- ZrIr2Zn (P4/mmm): PBEsol formation energy -0.65 eV/atom
- Ca2PtAuP2 (#187), (001) biaxial strain, ε = +4.5%: SevenNet-0 (machine-learned potential) E_strained − E_unstrained 16.11 meV per atom, mean in-plane stress σ∥ (positive = tensile) 2.796 GPa
- Sr2IrCd (#8): PBEsol (remark: without LO-TO splitting) maximum zone-center phonon frequency (no LO-TO splitting) 183 cm-1
- Pt4Ag (#87), at the lattice parameters of Pt4Cu: PBEsol density of states N(E) averaged over approximately EF ± 0.2 eV 1.256 states/eV per atom
- PtLiAgSb (#216): LDA density of states N(E) averaged over approximately EF ± 0.2 eV 0.290 states/eV per atom, average Fermi velocity 8.370 10⁵ m/s
- InSnSb (#216): HISS+SOC (remark: without LO-TO splitting) maximum zone-center phonon frequency (no LO-TO splitting) 101 cm-1
- La2FeAlO6 (#87), (001) biaxial strain, ε = +3%: HISS (remark: not the ground state) magnetic moment 0.50 μB per atom
- Na2CdSnS4 (#82): r²SCAN cell parameter a 6.446 Å, cell parameter along the c axis 10.29 Å, calculated density 3.149 g/cm3, mean nearest-neighbour (NN) spacing 2.514 Å